When SnCe₃S₈ [No. 221] is calculated with SevenNet-0 (machine-learned potential) (remark: doubtful: the cell and its end members may not have kept one structure), the energy relative to the composition-weighted average of CeS₂ and SnS₂ in their Fm3̄m forms is 19.88 meV per atom.